Calculations on Pt on Si's site next to Te on Si's site in diamond cubic Si (Fd-3m) (charge +1, spin 1/2, about Cs symmetry, nucleus: Si with 4 Si at 2.35 to 2.37 Å, 5.97 Å from the atom with the most spin, mean of 2 alike) with r2SCAN on HSE06 geometries (remark: the isotropic part lacks core polarization) yield an isotropic hyperfine interaction with the ²⁹Si nucleus of -20.5 MHz and a silicon-29 dipolar hyperfine coupling constant (A∥ − A_iso)/2 of -2.75 MHz.

Calculations on Hg replacing Si in 4H-silicon carbide (P63mc) (4H polytype, charge 0, spin 1, on the hexagonal site of Si, about Cs symmetry, nucleus: Si with 4 C at 1.86 to 1.89 Å, 3.8 Å from the atom with the most spin, mean of 2 alike) with PBEsol on HSE06 geometries (remark: rough, as it's sensitive to the k-mesh; the isotropic part lacks core polarization) yield an isotropic hyperfine interaction with the ²⁹Si nucleus of 7.00 MHz and a silicon-29 dipolar hyperfine coupling constant (A∥ − A_iso)/2 of -0.76 MHz.